DFT results

a (110)-oriented SrCa2F6 surface [Immm, #71] (9.8 Å thick layer) was studied in PBE+D3(BJ), where its electron affinity equals 1.30 eV.
The (101) surface of NaInTe2 [I4/mcm] (5.4 Å film) was studied in PBEsol+D3(BJ), where its electron affinity equals 2.85 eV.
Within HSE06@PBE, an ultrathin sheet of ordered GeS0.5Se0.5 [Pmc2_1, #26] (2-layer stack) (remark: doubtful) is found to have an electron affinity of 3.21 eV.
Within PBE, a (001) film of SiO2 (about 7 Å thick, with Se for the outermost O) is found to have an electron affinity of 4.05 eV.
In experiments on TiO2 (phase not stated), the electron affinity is 4 eV. a (001)-oriented alpha-PbO2-type titanium dioxide surface (7.3 Å thick layer) was studied in PBEsol, where its electron affinity equals 4.52 eV.
The (100) surface of In5As3Sb2 [I-4m2] (8.9 Å film) was studied in r²SCAN, where its electron affinity equals 3.94 eV.
In the lab, BN (cubic, F-43m) shows an electron affinity of -0.3 eV. Within r²SCAN, a sheet of BN [Fmm2] (2 layers) is found to have an electron affinity of 1.31 eV.
Measurements on ZnO (P63mc) find an electron affinity of 4.2 eV (approximate). a (001)-oriented B1 zinc oxide surface (10.8 Å thick layer) was studied in HSE06@PBE, where its electron affinity equals 4.27 eV.
An ultrathin sheet of ordered Sn0.5Ge0.5S0.5Se1.5 [Pm, #6] (layer number N = 1) was studied in SCAN (remark: doubtful), where its electron affinity equals 5.54 eV.
An ultrathin sheet of gallium selenide was studied in HSE06@PBE, where its electron affinity equals 3.23 eV.
Within vdW-DF-C09, a (0001)-oriented Ba3GaN3 surface [P6_3/m, #176] (11.4 Å thick layer) is found to have an electron affinity of 1.65 eV.
The (11-20) surface of ScInO3 [R3c] (8.0 Å film) was studied in LDA, where its electron affinity equals 4.45 eV.